DFT results

[TASK on r2SCAN+rVV10 geometries] a shorted capacitor of wurtzite AlN (0001) between RuAl(110) electrodes, 8 cation planes thick, CsCl-type RuAl strained to fit the film, abrupt single-domain model (remark: the same calculation in HSE06 missed its lab check; the electrode is strained by up to 6.2%; an electrode reconstructed): Φ_n (P pointing away from the interface) = 3.42 eV, conduction-band offset from the electrode Fermi level (P toward the interface) = 3.84 eV, hole barrier height for polarization directed away from the interface = 2.59 eV, hole barrier Φ_h at the interface with positive bound polarization charge = 2.18 eV
[rev-vdW-DF2] reaction WOCl4(g) + 10 SiH3Cl(g) → WSi2(s) + 7 SiCl2(g) + SiO(g) + 15 H2(g) (remark: this method missed its lab check, putting depositions too far uphill): reaction energy without zero-point or thermal corrections = 7.45 eV, thermodynamic driving force as ΔG of reaction at 200 °C, each gas at 1 bar = -0.46 eV, thermodynamic driving force as ΔG of reaction at 300 °C, each gas at 1 bar = -1.92 eV, thermodynamic driving force as ΔG of reaction at 400 °C, each gas at 1 bar = -3.40 eV
[r2SCAN-D4//ωB97X-D3(BJ)] the gas-phase dissociative ionization e⁻ + Ru(CO)3(OH2) → Ru(CO)3 + H2O⁺ + 2 e⁻ (remark: not checked against measurements): 0 K thermochemical threshold energy = 13.37 eV
[PBEsol on r2SCAN geometries] TiN [Fm-3m], point defect Mo_i (remark: not checked against measurements): solution energy of Mo relative to bulk Mo = 10.60 eV
[RPBE//rev-vdW-DF2] reaction H2* → 2 H* on Si-terminated MnP-type RhSi(011) (axes b < a < c) (remark: DFT didn't follow the whole path): activation energy from the adsorbed reactant = 0.39 eV, energy of the activated complex relative to the reactant in the gas phase = 0.40 eV
[B2GP-PLYP-D3(BJ)//ωB97X-D3(BJ)] gaseous BH3(AsH3), name: (arsine)trihydridoboron (remark: not checked against measurements): IE_v = 11.12 eV, adiabatic IE = 9.48 eV, adiabatic EA with the anion optimized to a complex of weakly interacting fragments = 0.36 eV, anion vertical detachment energy (anion consists of loosely bound fragments) = 2.60 eV
[RPBE//rev-vdW-DF2] splitting of surface-bound Al(CH3CH(CH2)CH3)2(Me-amd) into the adsorbates Al(CH3CH(CH2)CH3)2 and Me-amd on CoAl(110) terminated by a mixed Al–Co layer, Me-amd: N,N'-dimethylacetamidinate (remark: this method puts whole depositions too far uphill; the program warned about an electronic state): reaction energy for separately adsorbed reactants and products = -0.60 eV
[PBE0-D3(BJ)//ωB97X-D3(BJ)] gaseous NiBr, name: nickel monobromide (remark: not checked against measurements; the double hybrid and the other functionals disagree; a ground state's spin is unsure; not a one-electron transition, so may not be a spectrum's first strong band): first VDE of the corresponding monoanion = 1.64 eV
[binary-encounter-Bethe (BEB) theory on Hartree-Fock orbitals with an ωB97M-V threshold] gaseous SnEt2, name: diethyltin (remark: not checked against measurements): electron-impact TICS at 8 eV = 0.102 Å², electron-impact TICS at 10 eV = 0.893 Å², electron-impact TICS at 12 eV = 1.86 Å², electron-impact TICS at 15 eV = 3.55 Å², electron-impact TICS at 20 eV = 7.23 Å², electron-impact TICS at 30 eV = 12.1 Å²
[PBE0-D3(BJ)] gaseous Zr(SiH3)(OMe)3: d(Zr-Si), centre to ligand = 2.775 angstrom, d(Zr-O), centre to ligand = 1.909 angstrom, q_IAO of the central Zr = 1.43 e, QTAIM charge on the central Zr = 2.41 e
[HSE06 ΔSCF on r2SCAN geometries] zincblende Si0.5Ge0.5, point defect O_i, an ordered alloy, charge 0, atom: Si with 1 O at 1.61 Å and 3 Ge at 2.37 to 2.38 Å, 1.6 Å from the defect (remark: such values missed their lab check; one k-point can split like atoms by about 0.3 eV; the frozen core may make Si's shifts 10 to 20% too large): ΔE_B(Si 2p) relative to the perfect crystal = 0.34 eV
[HSE06 ΔSCF on r2SCAN+rVV10 geometries] non-crystalline SiO2 carrying 4.1 OH per nm² of surface, N atom (in C5H9N2, which has no bond to the surface; bonded to 3 C; one of 2 alike) of reacted 1,3-dimethylimidazol-2-ylidene (turned into C5H9N2 (with H from the slab, with no bond to the surface)), surface coverage 0.69 nm⁻² (remark: not checked against measurements; one small patch, and a learned potential made the glass; the surface is metastable, as it has a lower form; other products may be lower): core-level N 1s binding-energy shift (relative to N bonded to 3 C in gaseous IMe) = 1.89 eV
[scalar-relativistic r2SCAN] isolated neutral Ag–La diatomic system, head-on approach along the lowest potential curve found, at the stated c.m. energy (remark: not checked against measurements): distance of closest approach at 300 eV = 0.979 angstrom, distance of closest approach at 1000 eV = 0.726 angstrom, distance of closest approach at 3000 eV = 0.527 angstrom
[B2GP-PLYP-D3(BJ)//ωB97X-D3(BJ)] reaction IrI(CO)3(g) + e⁻ → IrI(CO)2⁻(g) + CO⁺(g) + e⁻ (remark: not checked against measurements): 0 K thermochemical threshold energy = 13.37 eV
[ωB97M-V//ωB97X-D3(BJ)] reaction SOF⁺(g) → SO⁺(g) + F(g) (remark: not checked against measurements): ΔE_diss(0 K) = 4.26 eV
[DD-RSH-CAM] tausonite (SrTiO3), point defect B_i: nearest-neighbour B–O distance, charge state +3 = 1.35 angstrom